Fe2CoPtB2 (Cm)
functional: DFT (PBE)
DOS within ~0.2 eV of EF: 0.831 states/eV per atom
spin polarization near the Fermi level: -45.57 %
largest local spin magnetic moment μ_spin: 2.220 μ_B

MoTe2, sheet, +2% uniaxial strain in its plane, at right angles to a shortest lattice vector, other dimensions held
functional: DFT (LDA)
remark: doubtful
DOS within ~0.2 eV of EF: 0.240 states/eV per atom

CoPtB2 (cobalt platinum boride) (Amm2, #38)
functional: RPBE
DOS within ~0.2 eV of EF: 0.446 states/eV per atom
Fermi velocity averaged over the Fermi surface: 3.814 10⁵ m/s

rock-salt ZrC (Fm-3m), +1.5% uniaxial strain along [001]
functional: DFT (r2SCAN)
DOS within ~0.2 eV of EF: 0.134 states/eV per atom

SrLi2Si2 (strontium lithium silicide) (I4/mmm, #139)
functional: DFT (PBE)
DOS within ~0.2 eV of EF: 0.392 states/eV per atom
isotropic shear modulus μ (Hill approximation): 30.98 GPa
Young's modulus E in the Hill approximation: 72.58 GPa
elastic constant C11: 76.37 GPa
elastic constant C12: 26.77 GPa
elastic constant C13: 19.45 GPa

WCrAs2Cl2 (P-6m2, #187)
functional: PBE+D3(BJ)
DOS within ~0.2 eV of EF: 0.730 states/eV per atom
spin polarization near the Fermi level: 10.14 %
largest local spin magnetic moment μ_spin: 0.469 μ_B

FeNiP (iron nickel phosphide) (Pm, #6)
functional: DFT (PBEsol)
remark: doubtful
DOS within ~0.2 eV of EF: 0.454 states/eV per atom
spin polarization near the Fermi level: -58.37 %

Sn3Ge2 (tin germanide) (R-3m, #166)
functional: optB88-vdW
DOS within ~0.2 eV of EF: 0.538 states/eV per atom

TiMo2S3Se3 (P3m1, #156)
functional: PBE+D3(BJ)
DOS within ~0.2 eV of EF: 0.163 states/eV per atom

LiAg2Ge (lithium silver germanide) (Fm-3m, #225)
functional: DFT (LDA)
DOS within ~0.2 eV of EF: 0.234 states/eV per atom
Fermi velocity averaged over the Fermi surface: 10.73 10⁵ m/s

hcp Ge
functional: DFT (PBEsol)
DOS within ~0.2 eV of EF: 0.420 states/eV per atom

MoReS2Se2, sheet, +1.5% uniaxial strain in its plane, at right angles to a shortest lattice vector
functional: PBE+SOC
DOS within ~0.2 eV of EF: 0.466 states/eV per atom